Task: estimate the DD-RSH-CAM result for Si on S's site in Ge4Se3S (space group P-1) (an ordered alloy) (remark: may be too deep; a charge may not be stable).
Answer: zero-phonon transition energy for electron capture by the q = -1 defect 0.80 eV, Franck–Condon relaxation energy on electron trapping by the -1 charge state 0.15 eV, average phonon energy for electron capture in charge state -1 23 meV, lower bound on the HR factor for electron capture at charge -1 6.8, classical NMP barrier (e⁻ capture, initial charge state -1) 0.69 eV and emission maximum assuming radiative electron capture by a center of charge -1 0.65 eV